Simulation summary

HSE06 hybrid DFT run on hexagonal GaN, K_Ga defect, total magnetization (μB): 1 for q = +1, 2 for q = 0 (remark: the spin is unsure; may be a broken-symmetry spin state) finished: configuration-coordinate difference ΔQ between the q = +1 and q = 0 equilibrium geometries = 2.03 amu^½ Å, maximum atomic displacement between charge states +1 and 0 = 0.15 angstrom
HISS run on zincblende Si0.5Ge0.5, Hg_Si defect, ordered alloy, total magnetic moment 1 μB for q = -1 and 0 μB for q = -2 finished: configuration-coordinate difference ΔQ between the q = -1 and q = -2 equilibrium geometries = 2.14 amu^½ Å, maximum atomic displacement between charge states -1 and -2 = 0.10 angstrom
HSE06 hybrid DFT run on interstitial H near the interface of HfO2/SiO2 on Si(110), 0.1 Å into the amorphous SiO2 from interface 3, the second interface of SiO2 with HfO2, bonded to 1 O at charge +1, bonded to 2 Hf at charge -1 (remark: one site in one model; one charge is only metastable; this method missed its lab check; includes rebonding) finished: configuration-coordinate difference ΔQ between the +1 and 0 charge states = 11.8 amu^½ Å
HSE06 hybrid DFT run on beta-Si3N4 [P63/m], interstitial C, net spin 1 μB at charge +3 and 0 μB at charge +2, in a metastable form at charge +2 finished: configuration-coordinate difference ΔQ between the q = +3 and q = +2 equilibrium geometries = 1.55 amu^½ Å, maximum atomic displacement between charge states +3 and +2 = 0.21 angstrom
HSE06 hybrid DFT run on O vacancy close to the o-Hf0.5Zr0.5O2(100)/a-SiO2 heterointerface, d = 5.8 Å from interface 2 into a-SiO2, local coordination 2 × Si (remark: one site in one model; this method missed its lab check; includes rebonding) finished: configuration-coordinate difference ΔQ between the +2 and 0 charge states = 9.9 amu^½ Å
HSE06 hybrid DFT run on alpha-Al2O3 [R-3c], Ru on Al's site, net spin 1 μB at charge -4 and 0 μB at charge -5 (remark: one charge is never the lowest (negative U); an unsure charge correction) finished: configuration-coordinate difference ΔQ between the q = -4 and q = -5 equilibrium geometries = 1.89 amu^½ Å, maximum atomic displacement between charge states -4 and -5 = 0.21 angstrom
HSE06 hybrid DFT run on near-interfacial H_i defect in a heterostructure of a-Al2O3 on bixbyite In2O3(001), 7.3 Å into the bixbyite In2O3 from interface 1, bonded to 1 O at charge +1, bonded to 2 In at charge -1 (remark: one site in one model; one charge is only metastable; its depth differs with its charge; this method missed its lab check; includes rebonding) finished: configuration-coordinate difference ΔQ between the +1 and -1 charge states = 6.9 amu^½ Å
HSE06 hybrid DFT run on alpha-quartz SiO2 [P3221], interstitial Fe, net spin 3 μB at charge -1 and 2 μB at charge -2, in a metastable form at charge -2 finished: configuration-coordinate difference ΔQ between the q = -1 and q = -2 equilibrium geometries = 11.68 amu^½ Å, maximum atomic displacement between charge states -1 and -2 = 0.79 angstrom
HSE06 hybrid DFT run on monoclinic ZrO2, Os_Zr defect, net spin moment: 1 μB for charge -3, 0 μB for charge -4, metastable defect configuration for charge -3 (remark: one charge is never the lowest (negative U)) finished: configuration-coordinate difference ΔQ between the q = -3 and q = -4 equilibrium geometries = 1.97 amu^½ Å, maximum atomic displacement between charge states -3 and -4 = 0.14 angstrom
HISS run on β-Ga2O3 [C2/m], Li on Ga's site, on the Ga site with 4 O neighbours at a mean 1.84 Å, net spin 3 μB at charge +1 and 2 μB at charge 0, in a metastable form at charge 0 (remark: the spin is unsure) finished: configuration-coordinate difference ΔQ between the q = +1 and q = 0 equilibrium geometries = 2.50 amu^½ Å, maximum atomic displacement between charge states +1 and 0 = 0.18 angstrom
DD-r²SCAN run on diamond cubic Si [Fd-3m, #227], V_Si-Li_i associate, total magnetization (μB): 2 for q = +1, 3 for q = 0 (remark: the spin is unsure) finished: configuration-coordinate difference ΔQ between the q = +1 and q = 0 equilibrium geometries = 1.61 amu^½ Å, maximum atomic displacement between charge states +1 and 0 = 0.39 angstrom
HSE06 hybrid DFT run on monoclinic HfO2 [P2_1/c, #14], Cu_Hf defect, total magnetization (μB): 1 for q = -2, 0 for q = -3 finished: configuration-coordinate difference ΔQ between the q = -2 and q = -3 equilibrium geometries = 2.38 amu^½ Å, maximum atomic displacement between charge states -2 and -3 = 0.26 angstrom
HSE06 hybrid DFT run on hydrogen at an interstitial site near the junction of monoclinic-phase HfO2(001) and amorphous SiO2, within amorphous SiO2, 1.5 Å off interface 1, attached to 1 O in charge state q = +1, to 1 Hf and 1 Si in charge state q = -1 (remark: one site in one model; this method missed its lab check; includes rebonding) finished: configuration-coordinate difference ΔQ between the +1 and -1 charge states = 10.8 amu^½ Å
HSE06 hybrid DFT run on terminal O with a dangling bond, attached to one Si, near the interface of SiO2 on Si(001) in model 3, d_int = 5.4 Å (in a-SiO2, from interface #1) (remark: one site in one model; one charge is only metastable; this method missed its lab check) finished: configuration-coordinate difference ΔQ between the 0 and -1 charge states = 2.4 amu^½ Å
HSE06 hybrid DFT run on zincblende InP, O_P defect, total magnetization (μB): 0 for q = +1, 1 for q = 0 finished: configuration-coordinate difference ΔQ between the q = +1 and q = 0 equilibrium geometries = 1.38 amu^½ Å, maximum atomic displacement between charge states +1 and 0 = 0.05 angstrom
DD-r²SCAN run on 4H-SiC, N_C-H_i associate, at a cubic (k) C lattice site, total spin moment 0 μB in the +2 charge state and 1 μB in the +1 charge state (remark: it has rearranged away from the named sites; one charge is never the lowest (negative U); the pair isn't bound at some charges) finished: configuration-coordinate difference ΔQ between the q = +2 and q = +1 equilibrium geometries = 1.74 amu^½ Å, maximum atomic displacement between charge states +2 and +1 = 1.23 angstrom
DD-r²SCAN run on InGaZnO4 [P2/m, #10], Sb_Ga defect, cation-ordered structure, total magnetic moment 1 μB for q = +1 and 0 μB for q = 0 (remark: one charge is never the lowest (negative U)) finished: configuration-coordinate difference ΔQ between the q = +1 and q = 0 equilibrium geometries = 3.30 amu^½ Å, maximum atomic displacement between charge states +1 and 0 = 0.22 angstrom
r2SCAN meta-GGA run on Si2N2O [Cmc2_1, #36], Sn_Si defect, total magnetization (μB): 0 for q = 0, 1 for q = -1 (remark: one charge is never the lowest (negative U)) finished: configuration-coordinate difference ΔQ between the q = 0 and q = -1 equilibrium geometries = 4.59 amu^½ Å, maximum atomic displacement between charge states 0 and -1 = 0.59 angstrom
HSE06 hybrid DFT run on hydrogen interstitial near the heterointerface of an amorphous Al2O3 film on amorphous InGa3Zn2O8, within amorphous InGa3Zn2O8, 4.0 Å off interface 1, attached to 1 O in charge state q = +1, to 1 Ga and 1 Zn in charge state q = -1 (remark: one site in one model; one charge is only metastable; the glass itself may hold the carrier; includes a wider rearrangement of the stack; this method missed its lab check; includes rebonding) finished: configuration-coordinate difference ΔQ between the +1 and -1 charge states = 15.1 amu^½ Å
HSE06 hybrid DFT run on diamond-cubic Ge [Fd-3m, #227], V_Ge defect, total magnetization (μB): 2 for q = -2, 1 for q = -3 (remark: the spin is unsure) finished: configuration-coordinate difference ΔQ between the q = -2 and q = -3 equilibrium geometries = 2.17 amu^½ Å, maximum atomic displacement between charge states -2 and -3 = 0.09 angstrom
r2SCAN meta-GGA run on zinc-blende GaP [F-43m], Ru on Ga's site, net spin 1 μB at charge 0 and 2 μB at charge -1 (remark: the spin is unsure) finished: configuration-coordinate difference ΔQ between the q = 0 and q = -1 equilibrium geometries = 1.95 amu^½ Å, maximum atomic displacement between charge states 0 and -1 = 0.10 angstrom
HSE06 hybrid DFT run on vacant N site near the junction of Si4O5N2 with the (001) surface of Si, d = 4.1 Å from interface 1 into a-Si4O5N2, local coordination 3 × Si (remark: one site in one model; the defect moves or rebonds away from this site; includes a wider rearrangement of the stack; this method missed its lab check; includes rebonding) finished: configuration-coordinate difference ΔQ between the +1 and -1 charge states = 17.9 amu^½ Å
HISS run on wurtzite AlN [P63mc], Zr on Al's site, net spin 0 μB at charge +1 and 1 μB at charge 0 finished: configuration-coordinate difference ΔQ between the q = +1 and q = 0 equilibrium geometries = 1.72 amu^½ Å, maximum atomic displacement between charge states +1 and 0 = 0.15 angstrom
HSE06 hybrid DFT run on an O vacancy near the interface of amorphous HfO2 on amorphous In3GaZn2O8, 4.3 Å into the amorphous HfO2 from interface 2, at a site bonded to 3 Hf (remark: one site in one model; one charge is only metastable; a lower structure may be missing; this method missed its lab check; includes rebonding) finished: configuration-coordinate difference ΔQ between the +2 and 0 charge states = 24.9 amu^½ Å
HSE06 hybrid DFT run on HfZrO4 [Pc], W on Hf's site, net spin 2 μB at charge 0 and 3 μB at charge -1 finished: configuration-coordinate difference ΔQ between the q = 0 and q = -1 equilibrium geometries = 4.42 amu^½ Å, maximum atomic displacement between charge states 0 and -1 = 0.32 angstrom